Simulation summary

Calculations on ScOs$_2$ (space group Fd$\bar{3}$m) with GGA-PBEsol yield a N(E) within ~0.2 eV of E$_F$ of 0.970 states/eV per atom, a Hill-averaged shear modulus G$_H$ of 48.85 GPa, a Young's modulus (Voigt–Reuss–Hill average) of 137.6 GPa, an elastic stiffness coefficient c$_{11}$ of 275.7 GPa, an elastic stiffness coefficient c$_{12}$ of 238.8 GPa and an elastic stiffness coefficient c$_{44}$ of 91.57 GPa.
Calculations on α-WB (at 10 GPa) with SG4 yield a N(E) within ~0.2 eV of E$_F$ of 0.289 states/eV per atom.
With r2SCAN+SOC, we obtain for Cu$_2$Ga$_3$Sn (space group Cmmm) a N(E) within ~0.2 eV of E$_F$ of 0.369 states/eV per atom.
Calculations on AgZnIn$_2$ (space group R$\bar{3}$m) with r2SCAN+rVV10+SOC yield a N(E) within ~0.2 eV of E$_F$ of 0.303 states/eV per atom.
Calculations on SbP (space group C2/m) (at 2 GPa) with TM yield a N(E) within ~0.2 eV of E$_F$ of 0.216 states/eV per atom and an average electron speed at the Fermi level of 10.16 10⁵ m/s.
Calculations on CsRbNbCl$_4$Br$_2$ (space group I$\bar{4}$m2) with SCAN yield a N(E) within ~0.2 eV of E$_F$ of 1.204 states/eV per atom.
With vdW-DF-cx, we obtain for Nb$_4$Ru$_5$Al (space group P4/mmm) a N(E) within ~0.2 eV of E$_F$ of 0.918 states/eV per atom.
With DFT-LDA, we obtain for PdInSn (space group R3m) a N(E) within ~0.2 eV of E$_F$ of 0.443 states/eV per atom and an average electron speed at the Fermi level of 7.361 10⁵ m/s.